* VFeC (P3m1): DFT-PBE net spin moment 0.33 μ_B/atom
* Ru5Co (P-3m1): DFT-PBEsol net spin moment 0.17 μ_B/atom
* orthorhombic Na₂YV₅O₁₅ (Cmmm): DFT-r2SCAN net spin moment 0.00 μ_B/atom
* trigonal NiCu (P3̄m1): DFT (LDA) net spin moment 0.18 μ_B/atom
* tetragonal Zr₂FeB₂ (P4/mbm), [001]–[100] shear strain: +2.4%: DFT-PBE net spin moment 0.06 μ_B/atom
* monoclinic ordered Hf₀.₅Ti₀.₅VO₄ (Pm): DFT-PBEsol net spin moment 0.17 μ_B/atom
* orthorhombic Ti₃VO₈ (Cmmm), starting from Cmmm polymorph 1: DFT-PBE net spin moment 0.08 μ_B/atom
* trigonal Co₂Pd (P3̄m1), +1.5% [0001] uniaxial strain: DFT-r2SCAN net spin moment 1.36 μ_B/atom
* tetragonal NbZrCrN₃ (I4mm): DFT-PBE net spin moment 0.00 μ_B/atom
* rhombohedral Ni₃Ru (R3̄m): DFT-PBE net spin moment 0.30 μ_B/atom
* tetragonal HfNbTi₂O₈ (P422): DFT-PBE net spin moment 0.08 μ_B/atom
* Fe3Sb (Pm-3m): DFT-PBEsol net spin moment 1.75 μ_B/atom
* trigonal Fe₃Co₂Mn (P3̄m1), +0.5% (0001) biaxial strain: DFT-PBEsol net spin moment 2.08 μ_B/atom
* C15 ZrMn2 (Fd-3m): DFT-PBE net spin moment 0.51 μ_B/atom
* tetragonal La₂FeAlO₆ (P4/mmm): RPBE (remark: doubtful) net spin moment 0.24 μ_B/atom
* TiVSe2Te2, sheet: DFT (LDA) net spin moment 0.15 μ_B/atom
* MnZnCl2Br2 (C2/m), on the lattice of MnNiCl2Br2: r2SCAN0 net spin moment 0.83 μ_B/atom
* tetragonal Fe₃Co (P4/mmm): DFT-PBEsol net spin moment 2.26 μ_B/atom; vs measured: Fe3Co (phase not stated): saturation moment per atom = 2.5 μB (approximate peak value of Fe-Co alloys near this composition)
* monoclinic ordered Hf₀.₅Zr₀.₅VS₄ (P2/m), [010]–[100] shear strain: +4.5%: PBE+D3(BJ) net spin moment 0.17 μ_B/atom
* orthorhombic LuCoAl (Amm2): DFT-PBE net spin moment 0.09 μ_B/atom
* cubic Co₃CdN (Pm3̄m): WC net spin moment 0.60 μ_B/atom
* tetragonal CoSbO₃ (P4mm), -0.8% (001) biaxial strain: rev-vdW-DF2 net spin moment 0.00 μ_B/atom
* scacchite (MnCl₂), fixed CdCl₂ cell: LDA+U net spin moment 1.67 μ_B/atom
* orthorhombic CaRuO₃ (Imma): DFT-r2SCAN net spin moment 0.40 μ_B/atom
* CrTaSe4, sheet, -0.8% uniaxial strain along a shortest lattice vector: DFT-PBEsol net spin moment 0.42 μ_B/atom
* cubic Zr₃FeAl₂C (Fd3̄m): DFT-PBE net spin moment 0.12 μ_B/atom
* rhombohedral BiMn₂InO₆ (R3): RPBE net spin moment 0.80 μ_B/atom
* cubic Co₂FeIn (Fm3̄m), fixed Co₂FeAl cell: DFT (LDA) net spin moment 1.25 μ_B/atom
* rhombohedral IrCo (R3̄m): TPSS net spin moment 0.76 μ_B/atom
* Ni: WC net spin moment 0.65 μ_B/atom; vs measured: saturation moment per atom = 0.6 μB (bulk)
* HCrO2 (Pm): vdW-DF-C09 net spin moment 0.00 μ_B/atom
* Fe2CoNi (Pmmm), +0.5% uniaxial strain along [010]: DFT (LDA) net spin moment 1.15 μ_B/atom